Calculated properties

HgC4N3H5Cl2 (P21/m, no. 11) | r2SCAN+rVV10 | heat of formation -0.25 eV atom⁻¹
Sc2NiP2 (P63/mmc, no. 194) | r2SCAN | mean atoms-in-molecules (AIM) basin volume for Sc 10.5 Å3 | mean atoms-in-molecules (AIM) basin volume for Ni 13.4 Å3 | mean atoms-in-molecules (AIM) basin volume for P 23.5 Å3
Ca2In3PaTe6 (C2/m, no. 12) | r2SCAN+rVV10 | V/N 33.8 Å³ per atom
BaSrPdZn (R3m) | r2SCAN+rVV10 | elastic stiffness constant C11 50.5 GPa | elastic stiffness constant C12 26.5 GPa | elastic stiffness constant C13 11.2 GPa | elastic stiffness constant C33 30.5 GPa | elastic stiffness constant C44 4.8 GPa | elastic stiffness constant C14 2.1 GPa
SrCuZn(PO4)2 (P-1) | r2SCAN+U | net magnetization 0.00 Bohr magnetons per atom
HgNiPaSe3 (P-1, no. 2) | r2SCAN+rVV10 | net magnetization 0.00 Bohr magnetons per atom
Rb2MnS3 (Cmce, no. 64) | r2SCAN+rVV10 shifted to the HSE06 gap | RI at 589 nm (along a) 2.66 | n_b(589 nm) 2.19 | n_c(589 nm) 2.04
Sc3Cu4Si2 (P-62m, no. 189) | r2SCAN | real relative permittivity (n² − k²) at 633 nm 4.8 | imaginary relative permittivity (2nk) at 633 nm 20
TiOS (P21/m, no. 11) | r2SCAN+rVV10 | average Ti Bader charge 2.10 e | average O Bader charge -1.17 e | average S Bader charge -0.93 e
CaYPt2Ga4 (Amm2, no. 38) | r2SCAN | reflectance (λ = 450 nm) 50 % | reflectance (λ = 550 nm) 55 % | reflectance (λ = 633 nm) 53 % | reflectance (λ = 650 nm) 52 %
K2TlInI4 (P2/m, no. 10) | r2SCAN+rVV10 | electron density-of-states effective mass 0.48 mₑ | conduction band effective density of states N_c at room temperature 8.4e+18 per cm³ | ΔE to next CB 0.46 eV | m_h 2.4 mₑ | m_h* (DOS) 3.5 mₑ | effective density of states in the valence band at room temperature 1.6e+20 per cm³
Gd2Tl (P63/mmc, no. 194) | r2SCAN | heat of formation -0.39 eV atom⁻¹
PdSCl4 (C2/c, no. 15) | r2SCAN+rVV10 | V/N 38.3 Å³ per atom
SnGeS2 (Pmc21, no. 26) | r2SCAN+rVV10 | first-neighbor distance r(Ge–S) 2.40 Å | first-neighbor distance r(Sn–S) 2.62 Å
Ba2MgAg2 (C2/m) | r2SCAN | 5p orbital population per Ba atom (occupied states) 6.0 | mean energy of the filled barium 5p states measured from the Fermi level -14.43 eV | 4d orbital population per Ag atom (occupied states) 9.9 | mean energy of the filled silver 4d states measured from the Fermi level -5.04 eV
FePO4·2H2O (P21/c) | r2SCAN+U | elastic stiffness constant C11 131 GPa | elastic stiffness constant C12 54.9 GPa | elastic stiffness constant C13 29.4 GPa | elastic stiffness constant C22 118 GPa | elastic stiffness constant C23 36.8 GPa | elastic stiffness constant C33 131 GPa